Simulation summary

Cr1 Mg2 N4 Sr1 [#31]
functional: r2SCAN
vibrational free energy (50 K): 74 meV/atom
vibrational free energy (100 K): 73 meV/atom
vibrational free energy (200 K): 65 meV/atom
vibrational free energy (298 K): 50 meV/atom
vibrational free energy (600 K): -29 meV/atom
vibrational free energy (1000 K): -189 meV/atom

Bi1 O12 P4 [#15]
functional: r2SCAN
vibrational free energy (50 K): 94 meV/atom
vibrational free energy (100 K): 93 meV/atom
vibrational free energy (200 K): 85 meV/atom
vibrational free energy (298 K): 71 meV/atom
vibrational free energy (600 K): -3 meV/atom
vibrational free energy (1000 K): -151 meV/atom